Calculations on In2Te2S (Imm2) with hybrid DFT (HSE06) yield a theoretical band-gap energy of 1.9 eV.
With hybrid DFT (HSE06), we obtain for orthorhombic manganese vanadium oxide (Mn₂VO₅) (Pnma) a theoretical band-gap energy of 1.2 eV.
With DFT (r2SCAN), we obtain for tetragonal Ag₂HgSe₄Si (I4̄2m) a theoretical band-gap energy of 0.3 eV.
With hybrid DFT (HSE06), we obtain for tetragonal Cr₂O₅Si (I4₁/amd) a theoretical band-gap energy of 4.7 eV.
When Sr3Al2O6 (Pa-3) is measured, the band gap is 6.3 eV. Calculations on Sr3Al2O6 (Cm) with hybrid DFT (HSE06) yield a theoretical band-gap energy of 5.0 eV.
With hybrid DFT (HSE06), we obtain for trigonal CrHgO₆Te (P312) a theoretical band-gap energy of 2.1 eV.
Calculations on orthorhombic As₂O₆S (P2₁2₁2) with hybrid DFT (HSE06) yield a theoretical band-gap energy of 5.8 eV.
Calculations on CuPt-ordered AlAs₂Ga with TASK yield a theoretical band-gap energy of 1.9 eV.
Calculations on trigonal KNaO₃Te (P3̄) with hybrid DFT (HSE06) yield a theoretical band-gap energy of 4.8 eV.
With hybrid DFT (HSE06), we obtain for spinel magnesium indium oxide (Fd3̄m) a theoretical band-gap energy of 3.5 eV.
With DD-r2SCANH with spin-orbit coupling, we obtain for cubic thallium tantalum selenide (I4̄3m) a theoretical band-gap energy of 2.7 eV.
Calculations on rhombohedral B₆CdHfO₁₈Sr₆ (R3̄) with DD-RSH-CAM with spin-orbit coupling yield a theoretical band-gap energy of 8.1 eV.